1. GaN, pair made of a manganese dopant on a gallium site and a phosphorus dopant on a nitrogen site (Mn_Ga–P_N), charge +2, spin 1, about C3v symmetry, nucleus: Ga with 3 N at 1.92 Å and 1 P at 2.27 Å, 3.7 Å from the atom with the most spin, mean of 3 alike: r²SCAN on HSE06 geometries (remark: the isotropic part lacks core polarization; in a test radical the isotropic part was over 25% off the all-electron value) ⁶⁹Ga isotropic hyperfine coupling 12.0 MHz, b(⁶⁹Ga) (axial hf term, A∥ = a + 2b) 2.64 MHz